Computed values

[optB88-vdW//rev-vdW-DF2] reaction Hf(N(CH3)2)(NH2)* + H* → Hf(NH2)* + HN(CH3)2* on Hf/N-terminated HfN(100) (remark: this method puts whole depositions too far uphill; the program warned about an electronic state): ΔE_rxn (species adsorbed separately) = 1.86 eV
[r2SCAN+rVV10] amorphous SiO2 with 4.1 OH per nm², reaction Si(OH)(OtBu)3 → C12H27O4Si* + H* (by O-H scission, opening one of the surface's Si-O bonds; Si(OH)(OtBu)3 = tris(tert-butoxy)(hydroxy)silane), 1.45 nm² cell (remark: not checked against measurements; one patch of a glass that a learned potential made; the slab has a lower form): ΔE_rxn (separated reactants → adsorbed products, surface annealed) = -1.61 eV
[r2SCAN+rVV10] amorphous SiBCN with 8% H (modelled as Si28B24N54C8H10), reaction Si-C + H2 → Si-H + H-C of one molecule with one Si-C bond, at one 1.96 Å bond picked as typical, with the attacked Si bonded to 3 N and 1 C, and the leaving C to 1 B and 3 Si at angles of 80°, 108° and 134° to the bond (remark: this method missed its lab check on reaction energies; the glass is a bond-switching model; other bonds change too; this glass's gap and easiest reactions may be those of defects): Δ_rE relative to the infinitely separated molecule and glass, negative if exoergic = 0.67 eV
[ωB97M-V//r2SCAN+rVV10] fluorinated monoclinic ZrO2(-111), with 18.0 F per nm², etch step *ZrF5 + *O + HF(g) + H2O(g) → *ZrF5-F + *O-H + H2O(g) (HF splitting its H-F bond over ZrF5 and O, with H2O as the proton's relay), 1.33 nm² cell (remark: not checked against measurements; other bonds change too; the product isn't quite the equation's; the surface is metastable, as it has a lower form): energy change of reaction, separated reactants to products after desorption = 0.06 eV
[RPBE//r2SCAN+rVV10] otherwise uncovered Si0.5Ge0.5(001)-2×1, commensurate with the silicon lattice at −2.0% strain, reaction H* + H* → H2(g) (recombinative desorption) at the two atoms of one dimer (Si-H and Si-H), 2.36 nm² simulation cell (remark: not checked against measurements; one random arrangement of the alloy): ΔE to the non-interacting products (reaction energy) = 1.53 eV, energy change of reaction up to the adsorbed products = 1.56 eV, energy required to desorb the gaseous product = -0.03 eV
[rev-vdW-DF2] elementary step cyclo[CH2CH2CH2CH2CH2CH]* → cyclo[CH2CH2CH2CH2CHCH]* + H* on the Mo(111) surface (remark: not checked against measurements): ΔE_rxn (species adsorbed separately) = -0.42 eV
[r2SCAN+rVV10//rev-vdW-DF2] Al–I bond cleavage in Al(CH3CH(CH2)CH3)I* to give Al(CH3CH(CH2)CH3)* + I* on Al-terminated γ-TiAl(110) (remark: this method puts whole depositions too far uphill; the slab's lower magnetic state isn't used): ΔE_rxn (species adsorbed separately) = 0.01 eV
[ωB97M-V//r2SCAN+rVV10] amorphous HfO2 with 6.7 OH per nm², reaction O-H* + MoO2Cl2 → O-MoO2Cl* + HCl at a full inhibitor layer of acetylacetone (enol) (bound by Hacac + OH* → C5H7O2* + H2O; 3.3 per nm²), less one molecule per cell,, 1.19 nm² cell (remark: not checked against measurements; one patch of a glass that a learned potential made): ΔE_r for non-interacting reactants going to non-interacting products = -0.40 eV
[HSE06-D3(BJ)//r2SCAN+rVV10] β-Si3N4(0001) slab with 6.0 NH2 and 6.0 NH surface sites per nm², reaction N-SiH2I* + NH2 → N-SiH2(NH2)* + I (ligand's substitution by a radical; following N-H* + SiH2I2 → N-SiH2I* + HI; the grafted Si is bonded to one NH of the surface), computational cell spanning 1.50 nm^2 (remark: not checked against measurements; its electronic state is in doubt): energy of the adsorbed products relative to the separated reactants, prior to desorption = -1.33 eV, ΔE_des (gaseous product) = 0.48 eV
[HSE06-D3(BJ)//r2SCAN+rVV10] amorphous TiO2 with 4.1 OH per 100 Å² of surface, reaction HfCl4 → HfCl3* + Cl*, 1.46 nm² periodic slab model (remark: not checked against measurements; one patch of a glass that a learned potential made; other bonds change too): final-state energy with products adsorbed, relative to reactants at infinite separation = -1.84 eV
[optB88-vdW//r2SCAN+rVV10] bare (100) face of TiN, reaction Ru(C6H6)(chd) → Ru(chd)* + C6H6* (Ru(C6H6)(chd) = (benzene)(1,3-cyclohexadiene)ruthenium) at a full inhibitor layer of bis(dimethylamino)dimethylsilane (bound by SiMe2(NMe2)2 → SiC4H12N* + C2H6N*; 1.1 per nm²), 1.78 nm² periodic slab model (remark: not checked against measurements; its electronic state is in doubt): final-state energy with products adsorbed, relative to reactants at infinite separation = -0.45 eV
[r2SCAN+rVV10//rev-vdW-DF2] the reaction SiH2OC(CH3)(CHC(CH3)(O))* → acac* + SiH2* on Ru(0001), acac: acetylacetonate (remark: not checked against measurements): ΔE_rxn (species adsorbed separately) = -0.02 eV
[r2SCAN+rVV10] otherwise clean Si(001)-2×1 with rebonded SB steps, reaction Cl* + H* → HCl(g) (recombinative desorption) at two neighbouring rebonded atoms at a step's foot (Si-Cl and Si-H), 4.73 nm² cell (remark: not checked against measurements; a structure isn't fully relaxed; other bonds change too; the steps were kept buckled, though a level form with spins is lower in some methods): ΔE to the non-interacting products (reaction energy) = 3.14 eV
[ωB97M-V//r2SCAN+rVV10] a-WO3 with 4.1 OH/nm² (W native oxide model), reaction O-H* + MoO2Cl2 → O-MoO2Cl* + HCl at a full inhibitor layer of bis(dimethylamino)dimethylsilane (bound by SiMe2(NMe2)2 + 2 H* → SiC4H13N* + C2H7N; 2.0 per nm²), less one molecule per cell,, 1.46 nm² periodic slab model (remark: not checked against measurements; one patch of a glass that a learned potential made): final-state energy with products adsorbed, relative to reactants at infinite separation = -0.98 eV, ΔE_r for non-interacting reactants going to non-interacting products = -0.54 eV
[RPBE//rev-vdW-DF2] surface reaction Rh(CH2CHCH2)(CO)_ads → Rh(CO)_ads + CH2CHCH2_ads at the Al/Rh-terminated (110) surface of RhAl (remark: this method puts whole depositions too far uphill): ΔE_rxn (species adsorbed separately) = 0.53 eV
[RPBE//rev-vdW-DF2] reaction Ta(N(CH3)2)2(NH2)* → Ta(N(CH3)2)2* + NH2* on N-terminated ε-TaN(10-11) (remark: this method puts whole depositions too far uphill): ΔE_rxn (species adsorbed separately) = -0.50 eV
[PBE0-D3(BJ) on r2SCAN+rVV10 geometries] Al2O3 glass, reaction Al-O + CH3OH → Al-OCH3 + H-O of one molecule with one Al-O bond, for one 2.08 Å Al–O bond chosen for its low-energy transition state, attacked Al coordinated by 5 O, leaving O by 3 Al, Al–O–Al angles 88° and 125° to that bond (remark: the same calculation in r2SCAN+rVV10 missed its lab check on reaction energies; a learned potential made the glass; other bonds change too; the search is unsure in glasses with a metal; the attacked bond doesn't fully break): Δ_rE relative to the infinitely separated molecule and glass, negative if exoergic = 0.52 eV
[r2SCAN+rVV10//rev-vdW-DF2] the reaction Ni(iPr-amd)* + H* → Ni* + HiPr-amd* on Si-terminated NiSi2(111), HiPr-amd: N,N'-diisopropylacetamidine, iPr-amd: N,N'-diisopropylacetamidinate (remark: this method puts whole depositions too far uphill): ΔE_rxn (species adsorbed separately) = 0.83 eV
[r2SCAN on r2SCAN+rVV10 geometries] Si4O5N2 glass, reaction Si-N + HF → Si-F + H-N of one molecule with one Si-N bond, one bond chosen for a low TS, 1.62 Å long, coordination 3 N + 1 O at the attacked Si and 2 Si at the leaving N, angle at that N 142° (remark: the same calculation in r2SCAN+rVV10 missed its lab check on reaction energies; a learned potential made the glass; the attacked bond doesn't fully break): Δ_rE relative to the infinitely separated molecule and glass, negative if exoergic = -1.91 eV
[r2SCAN+rVV10//rev-vdW-DF2] *AlF2 → *AlF + *F over W(110) (remark: this method puts whole depositions too far uphill): ΔE_rxn (species adsorbed separately) = 0.22 eV
[r2SCAN+rVV10] GaN (11-20) surface, otherwise clean, reaction H* + H* → H2(g) (recombinative desorption) at two bonded surface atoms (Ga-H and N-H), 1.14 nm² simulation cell (remark: not checked against measurements): ΔE to the non-interacting products (reaction energy) = 1.23 eV, energy change of reaction up to the adsorbed products = 1.08 eV, energy required to desorb the gaseous product = 0.15 eV
[RPBE//rev-vdW-DF2] OH* → H* + O* on the Si-terminated C49-TiSi2(021) surface (a < c < b) (remark: not checked against measurements): ΔE_rxn (species adsorbed separately) = -0.27 eV
[RPBE//rev-vdW-DF2] scission of surface-bound CHC into surface-bound CH and a carbon adatom on Ni(111) (remark: not checked against measurements): ΔE_rxn (species adsorbed separately) = 0.50 eV
[r2SCAN on r2SCAN+rVV10 geometries] hydrogenated a-SiC containing 42 atom % H (Si40C44H60 supercell), reaction Si-Si + H2 → Si-H + H-Si of one molecule with one Si-Si bond, minimum over the sampled bonds of this type (remark: the same calculation in r2SCAN+rVV10 missed its lab check on reaction energies; the glass is a bond-switching model): Δ_rE relative to the infinitely separated molecule and glass, negative if exoergic = -0.74 eV
[r2SCAN+rVV10//rev-vdW-DF2] reaction SiI* + H* → HI* + Si* on Si-terminated TiSi(210) (axes b < c < a) (remark: not checked against measurements): ΔE_rxn (species adsorbed separately) = 0.92 eV
[rev-vdW-DF2//r2SCAN+rVV10] Cu2O(100) with 5.6 bridging OH per 100 Å² (model for the native oxide on copper), reaction O-H* + RuCpEt(CO)2 → O-Ru(C5H5)(CO)2* + C2H6 (RuCpEt(CO)2 = dicarbonyl(cyclopentadienyl)(ethyl)ruthenium), 1.43 nm² periodic slab model (remark: not checked against measurements): final-state energy with products adsorbed, relative to reactants at infinite separation = -0.52 eV, ΔE_r for non-interacting reactants going to non-interacting products = -0.48 eV, energy of desorption of the volatile product = 0.04 eV
[optB88-vdW//r2SCAN+rVV10] bare Cu(111), reaction [C2H3O2]* + HfI4 → I* + [C2H3O2]HfI3* at a full inhibitor layer of acetic acid (bound by AcOH → C2H3O2* + ½ H2; 6.7 per nm²), less one molecule per cell,, 1.48 nm² cell (remark: not checked against measurements): final-state energy with products adsorbed, relative to reactants at infinite separation = -2.61 eV
[RPBE//rev-vdW-DF2] the reaction SiCl2* → SiCl* + Cl* on Si-terminated tetragonal WSi2(112) (remark: not checked against measurements): ΔE_rxn (species adsorbed separately) = -0.37 eV
[optB88-vdW//rev-vdW-DF2] the reaction SiCl3CH3* → CH3* + SiCl3* on Si-terminated IrSi(011) (axes b < a < c) (remark: not checked against measurements): ΔE_rxn (species adsorbed separately) = -1.18 eV
[r2SCAN on r2SCAN+rVV10 geometries] porous organosilicate glass (SiCOH) with two methyl groups to three Si (modelled as Si27C18O45H54), reaction Si-O + HCl → Si-Cl + H-O of one molecule with one Si-O bond, at one 1.63 Å bond picked for a low product, with the attacked Si bonded to 3 O and 1 C, and the leaving O to 2 Si at an angle of 151° to the bond (remark: the same calculation in r2SCAN+rVV10 missed its lab check on reaction energies; the glass is a bond-switching model): Δ_rE relative to the infinitely separated molecule and glass, negative if exoergic = -0.07 eV
[r2SCAN+rVV10//rev-vdW-DF2] cleavage of chlorine from surface-bound SiBr2Cl2, with SiBr2Cl and Cl both staying adsorbed, on TaSi2(10-12) terminated by silicon (remark: not checked against measurements): ΔE_rxn (species adsorbed separately) = -1.18 eV
[rev-vdW-DF2//r2SCAN+rVV10] hydroxylated tetragonal SrTiO3(001), SrO-ended, with 3.3 OH that bridge two Sr and 3.3 lattice OH per nm², etch step *Sr + *OH + HCl(g) + H2O(g) → *Sr-Cl + H2O(g) + H2O(g) (HCl turning OH into H2O, with H2O as the proton's relay, with its Cl going to Sr), 1.21 nm² cell (remark: not checked against measurements; the surface is metastable, as it has a lower form): energy change of reaction, separated reactants to products after desorption = -1.02 eV